Simulation summary

| crystal | functional | remark | formation energy of substitutional Zn on the Ni site, referenced to solid Zn and ferromagnetic solid Ni [eV] | E_seg (vs. equivalent site 5.2 Å deep, negative when this site is preferred) [eV] |
|---|---|---|---|---|
| Zn_Ni in FM Ni(100) (site depth 3.4 Å) | RPBE on rescaled rev-vdW-DF2 geometries | the same calculation in rev-vdW-DF2 missed its lab check on pure metals | -0.37 | 0.03 |